[transition-state theory on rev-vdW-DF2//r²SCAN+rVV10] clean TiN(100), reaction [C2H5S]* + MoCl5 → Cl* + [C2H5S]MoCl4* at a full inhibitor layer of ethanethiol (bound by EtSH → C2H5S* + ½ H2; 5.0 per nm²), lateral cell area 1.78 nm², under 10 Pa of gas (remark: not checked against measurements; from a constrained structure, not a true saddle; its electronic state is in doubt; no saddle was found; the adsorbed precursor is ionized, so this holds only at about one per cell; with estimated vibrations): log10(r_fwd / s⁻¹) per site at 400 °C, reverse reaction neglected = 4.1
[transition-state theory on optB88-vdW//r²SCAN+rVV10] clean (10-10) facet of Ru, reaction MoCl5 → MoCl4* + Cl* at a full inhibitor layer of aniline (bound by aniline → C6H6N* + ½ H2; 3.3 per nm²), less one molecule per cell,, lateral cell area 0.92 nm², under 10 Pa of gas (remark: not checked against measurements; its electronic state is in doubt; r2SCAN+rVV10's magnetism here may be an artefact; the inhibitors move aside, over an unknown barrier; with estimated vibrations): log10(r_fwd / s⁻¹) per site at 400 °C, reverse reaction neglected = 4.1